## α-quartz SiO2 (P3221), interstitial Au, charge 0, spin 1/2, about C1 symmetry, nucleus: O with 2 Si at 1.61 to 1.62 Å, 3.1 Å from the atom with the most spin
HSE06 results
remark: this charge is never the stable one
N_p↑ − N_p↓ in the atom's PAW sphere: 0.008 electrons